DFT results

P1 Ru1 S1(001) in P2_1/c, 10.8 Å film; DFT-r2SCAN; ionization potential 5.33 eV
Br3 Cl1 Cs2 Hg1 in Immm; DFT-PBEsol; lowest zone-center optical phonon frequency (negative if imaginary) 29.07 cm-1
Ti4Nb4Rh in I4/mmm, neutral Nb-on-Ti antisite, 27-atom cell; DFT-r2SCAN; density of states N(E) averaged over approximately EF ± 0.4 eV 1.257 states/eV per atom
Ga3 Ge2 Y3 Zn1(10-10) in P-62m, 18.3 Å film; r2SCAN+SOC; density of states N(E) averaged over approximately EF ± 0.2 eV 0.333 states/eV per atom
Ge1 Se12 Sn5 in C2; DFT-PBEsol; enthalpy of formation -0.26 eV per atom
cubic BAs, Pd_B center, 1 in 27; SevenNet-l3i5 (machine-learned potential); ΔE_sub 1.26 eV
Ba1 Ca1 Sr4 in P4/mmm; DFT-r2SCAN; density of states N(E) averaged over approximately EF ± 0.2 eV 1.251 states/eV per atom
S3 Se2 Sn3 Te1 in P1, Sb_Te center, 1 in 4; rVV10; density of states N(E) averaged over approximately EF ± 0.4 eV 0.252 states/eV per atom